Calculated properties

Within r2SCAN+rVV10, CdAl2SnAs4 [I-4] is found to have an energy of formation of -0.4 eV per atom. the bismuth nickel oxide Bi2NiO4 [P4_2/mbc] was studied in DFT (r2SCAN), where its net moment equals 0.0 μB per atom. Pd4Te [P-421c] was studied in DFT (r2SCAN) (remark: with spin-orbit coupling), where its energy above competing phases equals 41 meV/atom. Within DFT (r2SCAN), Pb3HgRu4O14 [R-3m] is found to have a bulk modulus of 150 GPa.